Calculated properties

r²SCAN+rVV10 gives HNMe2 adsorbed on AlN(10-10), with one F on each top Al and one H on each top N (coverage 1.08 per nm², intact) (remark: not checked against measurements) an adsorption energy (negative if bound) of -0.87 eV.
RPBE-D3//r²SCAN+rVV10 gives Ta(NMe2)5 adsorbed on GaN(0001), with OH on three in four of the top Ga atoms and H2O on the rest (non-dissociative adsorption, θ = 0.95 nm⁻²) (remark: not checked against measurements; the slab has an unscreened polarization field; the surface is metastable, as it has a lower form) an adsorption energy (negative if bound) of -0.73 eV.
r²SCAN+rVV10 gives NiCp2 adsorbed on bare Mo(110) (non-dissociative adsorption, θ = 0.89 nm⁻²) (remark: this method missed its lab check; partly dissociated, with a bond stretched by over 18%; at best metastable, as a reacted form is lower in r2SCAN+rVV10) an adsorption energy (negative if bound) of -5.18 eV.
HSE06-D3//r²SCAN+rVV10 gives dicobalt hexacarbonyl tert-butylacetylene adsorbed on hydroxylated β-Ga2O3(010), with 5.8 terminal OH and 5.8 bridging OH per nm² (non-dissociative adsorption, θ = 0.73 nm⁻²) (remark: not checked against measurements) an adsorption energy (negative if bound) of -0.92 eV.
r²SCAN+rVV10 gives acetic acid adsorbed on bare α-Al2O3(1-102) (non-dissociative adsorption, θ = 0.82 nm⁻²) (remark: at best metastable, as a reacted form is lower in r2SCAN+rVV10) an adsorption energy (negative if bound) of -2.04 eV.
RPBE-D3//r²SCAN+rVV10 gives CoCp(CO)2 adsorbed on bare bixbyite In2O3(111) (non-dissociative adsorption, θ = 0.56 nm⁻²) (remark: not checked against measurements) an adsorption energy (negative if bound) of -0.95 eV.
optB88-vdW//rev-vdW-DF2 gives HI* on PF3-precovered Ru(0001), 2.9 PF3 nm⁻² (A = 1.02 nm²) (remark: the same calculation in rev-vdW-DF2 missed its lab check on clean surfaces) an adsorption energy (negative if bound) of -0.99 eV.
HSE06-D3//r²SCAN+rVV10 predicts that GaEt3 adsorbed on amorphous HfO2 with 6.7 F per nm² (coverage 0.84 per nm², intact) (remark: not checked against measurements; one small patch, and a learned potential made the glass; the surface is metastable, as it has a lower form) has an adsorption energy (negative if bound) of -1.61 eV.
rev-vdW-DF2 predicts that RuO4(ads) on clean Ni(111) (non-dissociative adsorption, θ = 1.20 nm⁻²) (remark: the same calculation in r2SCAN+rVV10 missed its lab check) has an adsorption energy (negative if bound) of -3.60 eV.
HSE06-D3//r²SCAN+rVV10 gives SiH(NMe2)3 adsorbed on Si0.5Ge0.5(100), with OH on each dimer's Si and H on its Ge, on alternate sides of the row (coverage 0.82 per nm², intact) (remark: not checked against measurements; one random arrangement of the alloy) an adsorption energy (negative if bound) of -0.93 eV.
rev-vdW-DF2 predicts that CO adsorbed on the O-precovered (6.6 nm⁻²), Al/Co-terminated CoAl(110) surface (A = 0.91 nm²) (remark: this method missed its lab check on clean surfaces; the program warned about an electronic state) has an adsorption energy (negative if bound) of -2.32 eV and a change in adsorption energy from the clean surface (positive if weaker) of -0.02 eV.
r²SCAN+rVV10 predicts that BCl3 adsorbed on bare tetragonal SrTiO3(001), SrO-ended (coverage 0.83 per nm², intact) (remark: not checked against measurements; the real surface's reconstruction is left out) has an adsorption energy (negative if bound) of -4.19 eV.
RPBE//rev-vdW-DF2 gives AlCl3 adsorbed on Al/Ni-terminated NiAl(110) precovered with 2.4 dmap per nm² (1.64 nm² cell, dmap: 1-dimethylamino-2-propoxide) (remark: the same calculation in rev-vdW-DF2 missed its lab check on clean surfaces; the layer has a lower arrangement that the search missed) an adsorption energy (negative if bound) of -1.18 eV.
r²SCAN+rVV10//rev-vdW-DF2 predicts that CH4 adsorbed on Al-terminated Ni2Al3(10-11) (remark: the same calculation in rev-vdW-DF2 missed its lab check) has an adsorption energy (negative if bound) of -0.14 eV.
optB88-vdW//rev-vdW-DF2 predicts that AlCl3 adsorbed on Al/Sc-terminated Al3Sc(111) precovered with 2.5 (MeCp) per nm² (2.03 nm² cell) (remark: the same calculation in rev-vdW-DF2 missed its lab check on clean surfaces; the surface itself rearranges; the layer rearranges into a higher form than its reference, and a lower one may exist; an adsorbed state may be short-lived; it may split as it lands; may include a further rebuilding of the surface) has an adsorption energy (negative if bound) of -1.43 eV.
rev-vdW-DF2 predicts that CH3CH2I adsorbed on Ir(111) precovered with 4.8 I per nm² (1.03 nm² cell) (remark: this method missed its lab check on clean surfaces) has an adsorption energy (negative if bound) of -0.59 eV and a change in adsorption energy from the clean surface (positive if weaker) of 0.58 eV.